Calculated properties

crystal	system	method	remark	result
7 at.% F-doped silica glass (SiOF) modeled as Si36F8O68	reaction Si-F + H2S → Si-SH + HF of one molecule with one Si-F bond, at one 1.58 Å bond picked as typical, with the attacked Si bonded to F at 1.58, O at 1.60, O at 1.60 and O at 1.62 Å, and the leaving F to 1 Si	transition-state theory on r2SCAN+rVV10	not checked against measurements; the glass is a bond-switching model; no tunnelling or back reaction	log10 of the prefactor in s⁻¹ (including the zero-point term, 25 °C) 12.4; log10 of the rate constant in s⁻¹ (once the molecule is beside the bond, 400 °C) -4.7; log10 of the rate per bond in s⁻¹ (in equilibrium with the gas at 1 bar, 400 °C) -7.8; log10 of the prefactor in s⁻¹ (including the zero-point term, 400 °C) 11.7; log10 of the rate constant in s⁻¹ (once the molecule is beside the bond, 900 °C) 2.0; log10 of the rate per bond in s⁻¹ (in equilibrium with the gas at 1 bar, 900 °C) -2.1
Si22C22O33H66 model of organosilicate glass (SiCOH) with a methyl-to-silicon ratio of 1	reaction Si-CH3 + HBr → Si-Br + CH4 of one molecule with one Si-CH3 bond, at one 1.84 Å bond picked as typical, with the attacked Si bonded to O at 1.63, O at 1.63, O at 1.63 and C at 1.84 Å, and the leaving C to 3 H and 1 Si at angles of 111°, 111° and 111° to the bond	transition-state theory on r2SCAN+rVV10	not checked against measurements; the glass is a bond-switching model; no tunnelling or back reaction	log10 of the prefactor in s⁻¹ (including the zero-point term, 900 °C) 12.9
amorphous Al2SiO5	reaction Al-O + H2 → Al-H + H-O of one molecule with one Al-O bond, at one 1.74 Å bond picked as typical, with the attacked Al bonded to 4 O, and the leaving O to 3 Al at angles of 100° and 129° to the bond	transition-state theory on r2SCAN+rVV10	not checked against measurements; a learned potential made the glass; other bonds change too; the attacked bond doesn't fully break; a higher saddle may lie on the way; no tunnelling or back reaction	log10 of the prefactor in s⁻¹ (including the zero-point term, 25 °C) 13.2; log10 of the prefactor in s⁻¹ (including the zero-point term, 400 °C) 12.9; log10 of the prefactor in s⁻¹ (including the zero-point term, 900 °C) 12.7
amorphous phase of Nb2O5	reaction Nb-O + HBr → Nb-Br + H-O of one molecule with one Nb-O bond, at one 1.94 Å bond picked as typical, with the attacked Nb bonded to 7 O, and the leaving O to 2 Nb at an angle of 166° to the bond	transition-state theory on r2SCAN+rVV10	not checked against measurements; a learned potential made the glass; the attacked bond doesn't fully break; no tunnelling or back reaction	log10 of the prefactor in s⁻¹ (including the zero-point term, 25 °C) 13.2; log10 of the prefactor in s⁻¹ (including the zero-point term, 400 °C) 13.1; log10 of the prefactor in s⁻¹ (including the zero-point term, 900 °C) 13.1
phosphosilicate glass with one P to eight Si (modelled as Si32P4O74)	reaction Si-O + H2S → Si-SH + H-O of one molecule with one Si-O bond, at one 1.63 Å bond picked for a low product, with the attacked Si bonded to 4 O, and the leaving O to 2 Si at an angle of 137° to the bond	transition-state theory on r2SCAN+rVV10	not checked against measurements; the glass is a bond-switching model; no tunnelling or back reaction	log10 of the prefactor in s⁻¹ (including the zero-point term, 25 °C) 10.8; log10 of the rate constant in s⁻¹ (once the molecule is beside the bond, 400 °C) -13.4; log10 of the rate per bond in s⁻¹ (in equilibrium with the gas at 1 bar, 400 °C) -16.1; log10 of the prefactor in s⁻¹ (including the zero-point term, 400 °C) 10.3; log10 of the rate constant in s⁻¹ (once the molecule is beside the bond, 900 °C) -3.4; log10 of the rate per bond in s⁻¹ (in equilibrium with the gas at 1 bar, 900 °C) -7.1
amorphous phase of Ta2O5	reaction Ta-O + H2S → Ta-SH + H-O of one molecule with one Ta-O bond, at one 1.94 Å bond picked for a low product, with the attacked Ta bonded to 6 O, and the leaving O to 2 Ta at an angle of 133° to the bond	transition-state theory on r2SCAN+rVV10	not checked against measurements; a learned potential made the glass; other bonds change too; includes the molecule's move from another atom, where it may react more easily; the attacked bond doesn't fully break; a higher saddle may lie on the way; no tunnelling or back reaction	log10 of the prefactor in s⁻¹ (including the zero-point term, 25 °C) 13.7; log10 of the prefactor in s⁻¹ (including the zero-point term, 400 °C) 13.3; log10 of the prefactor in s⁻¹ (including the zero-point term, 900 °C) 13.2
standard-density a-SiO2 network prepared by the bond-switch technique	reaction Si-O + H2 → Si-H + H-O of one molecule with one Si-O bond, at one 1.6 Å bond picked as typical, with the attacked Si bonded to 4 O, and the leaving O to 2 Si at an angle of 147° to the bond	transition-state theory on r2SCAN+rVV10	not checked against measurements; the glass is a bond-switching model; no tunnelling or back reaction	log10 of the prefactor in s⁻¹ (including the zero-point term, 900 °C) 8.2